Calculated properties

yuanjiangite (AuSn), uniaxial [1-100] strain of +2%, laterally clamped
functional: PET-OMAD-S (machine-learned potential)
strain energy: 2.900 meV atom⁻¹
applied uniaxial stress (σ > 0 for tension): 2.071 GPa

WSSe, 2D slab, uniaxial strain of -0.75% parallel to the shortest primitive vector
functional: PET-OMat-S (machine-learned potential)
strain energy: 0.627 meV atom⁻¹
uniaxial stress as force per unit width (positive for tension): -0.898 N/m

W2TeO9 in #65, strained +1.5% in shear between [001] and [010]
functional: PET-OMAD-S (machine-learned potential)
strain energy: 0.598 meV atom⁻¹
σ_shear: 0.826 GPa

Sr2OI2 in #72, +0.5% biaxial strain parallel to (100)
functional: MACE-MPA-0 (machine-learned potential)
strain energy: 0.187 meV atom⁻¹
average of the two in-plane principal stresses (tension taken as positive): 0.182 GPa

ordered Mg0.5Zn0.5O in #31, +3% uniaxial strain parallel to [001]
functional: MACE-MPA-0 (machine-learned potential)
strain energy: 4.628 meV atom⁻¹
applied uniaxial stress (σ > 0 for tension): 4.209 GPa

vanadous chloride (VCl2) in #12, strained +1.5% in shear between [010] and [001]
functional: PET-OMat-S+D3(BJ) (machine-learned potential)
remark: doubtful: it relaxed to a cell whose proportions differ from the given one's by over 8%
strain energy: 0.091 meV atom⁻¹
σ_shear: 0.096 GPa

Bi2ScIn3Sb2Te12, sheet, +1.5% biaxial strain in its plane
functional: MACE-MPA-0 (machine-learned potential)
strain energy: 2.933 meV atom⁻¹
average in-plane stress (tensile positive): 0.930 N/m

Zn4SbB3O10 in #8, +1% uniaxial strain parallel to [100]
functional: GGA-PBE
strain energy: 0.441 meV atom⁻¹
applied uniaxial stress (σ > 0 for tension): 1.334 GPa

MoSeTe in P-6m2, +2% biaxial strain in the (0001) plane, other dimensions held
functional: rev-vdW-DF2
remark: doubtful
strain energy: 9.745 meV atom⁻¹

Ru3Rh in #187, -0.5% biaxial strain parallel to (0001)
functional: PET-MAD-S 1.6 (machine-learned potential)
strain energy: 1.188 meV atom⁻¹
average of the two in-plane principal stresses (tension taken as positive): -2.821 GPa

Al3P2As in #44, +2% uniaxial strain parallel to [001]
functional: PET-OMAD-S (machine-learned potential)
strain energy: 1.929 meV atom⁻¹
applied uniaxial stress (σ > 0 for tension): 1.503 GPa

aluminium nitride (AlN), -1.5% biaxial strain parallel to (0001)
functional: PBE+D4
strain energy: 6.881 meV atom⁻¹
average of the two in-plane principal stresses (tension taken as positive): -7.296 GPa

CsCl-type AgZn, -2.25% biaxial strain parallel to (001)
functional: LAK
remark: doubtful
strain energy: 3.070 meV atom⁻¹

copper chromium disulfide (CuCrS2) in #160, +2% biaxial strain parallel to (0001)
functional: MACE-MPA-0 (machine-learned potential)
strain energy: 6.677 meV atom⁻¹
average of the two in-plane principal stresses (tension taken as positive): 3.171 GPa

perovskite potassium zinc trifluoride in #221, -1% uniaxial strain parallel to [001]
functional: GGA-PBEsol
strain energy: 0.614 meV atom⁻¹
applied uniaxial stress (σ > 0 for tension): -1.147 GPa

ordered Si0.5Ge0.5 in #51, -0.5% biaxial strain parallel to (001)
functional: Tersoff (force field)
strain energy: 0.505 meV atom⁻¹
average of the two in-plane principal stresses (tension taken as positive): -0.764 GPa

silicon(IV) selenide (SiSe2) in #152, -0.5% biaxial strain parallel to (0001)
functional: GGA-PBEsol
strain energy: 0.400 meV atom⁻¹
average of the two in-plane principal stresses (tension taken as positive): -0.321 GPa

ordered Cd0.5Hg0.5Te in #156, +0.5% biaxial strain parallel to (0001)
functional: GGA-PBEsol
strain energy: 0.334 meV atom⁻¹
average of the two in-plane principal stresses (tension taken as positive): 0.367 GPa

Cd3Zn3S4Se2 in #156, (0001) biaxial strain, ε∥ = -3%, ε⊥ = 0
functional: Stillinger-Weber (force field)
strain energy: 22.61 meV atom⁻¹
average of the two in-plane principal stresses (tension taken as positive): -5.447 GPa

gallium monoarsenide (GaAs), -0.8% biaxial strain parallel to (001)
functional: GFN1-xTB (tight binding)
strain energy: 0.801 meV atom⁻¹
average of the two in-plane principal stresses (tension taken as positive): -0.683 GPa

ordered RuGe0.25Si0.75 in #146, -1.2% uniaxial strain parallel to [0001]
functional: GGA-PBEsol
strain energy: 2.048 meV atom⁻¹
applied uniaxial stress (σ > 0 for tension): -4.075 GPa

WVC2 in #25, (100) biaxial strain, ε∥ = -2.25%, ε⊥ = 0
functional: PET-MAD-S 1.6 (machine-learned potential)
strain energy: 21.96 meV atom⁻¹
average of the two in-plane principal stresses (tension taken as positive): -16.43 GPa

TiTaCo6 in #123, +3% uniaxial strain parallel to [100]
functional: SevenNet-0 (machine-learned potential)
strain energy: 3.201 meV atom⁻¹
applied uniaxial stress (σ > 0 for tension): 3.045 GPa

Mn3Co6Ga2Si in I4/mmm, -0.5% biaxial strain in the (001) plane
functional: MACE-MPA-0 (machine-learned potential)
strain energy: 0.359 meV atom⁻¹
average of the two in-plane principal stresses (tension taken as positive): -0.995 GPa

InGaP2 in Cm, +1.5% uniaxial strain along [100], other dimensions held
functional: GFN1-xTB (tight binding)
strain energy: 2.020 meV atom⁻¹
applied uniaxial stress (σ > 0 for tension): 1.785 GPa

brookite (titanium(IV) oxide), +1.6% biaxial strain parallel to (010)
functional: GGA-PBE
strain energy: 4.332 meV atom⁻¹
average of the two in-plane principal stresses (tension taken as positive): 4.087 GPa

hexagonal boron nitride, +0.8% uniaxial strain parallel to [11-20]
functional: rev-vdW-DF2
strain energy: 1.427 meV atom⁻¹
applied uniaxial stress (σ > 0 for tension): 6.590 GPa

gallium mononitride (GaN), +1% biaxial strain parallel to (0001)
functional: Stillinger-Weber (force field)
strain energy: 2.918 meV atom⁻¹
average of the two in-plane principal stresses (tension taken as positive): 4.037 GPa

ordered Ge0.5Si2.5N4 in #6, +0.75% biaxial strain parallel to (001)
functional: MACE-MPA-0+D3(BJ) (machine-learned potential)
strain energy: 1.641 meV atom⁻¹
average of the two in-plane principal stresses (tension taken as positive): 3.232 GPa

palmierite-type Ba3Nb2O8 in R-3m, +3% uniaxial strain along [1-100]
functional: r2SCAN meta-GGA
strain energy: 2.954 meV atom⁻¹
applied uniaxial stress (σ > 0 for tension): 1.975 GPa

Li2NiZrO4 in C2/m, -2.4% uniaxial strain along [010], other dimensions held
functional: MACE-MPA-0 (machine-learned potential)
strain energy: 4.466 meV atom⁻¹
applied uniaxial stress (σ > 0 for tension): -5.862 GPa

GaAlO3 in #155, +1.2% uniaxial strain parallel to [0001]
functional: PET-OMAD-S+D3(BJ) (machine-learned potential)
strain energy: 1.294 meV atom⁻¹
applied uniaxial stress (σ > 0 for tension): 3.791 GPa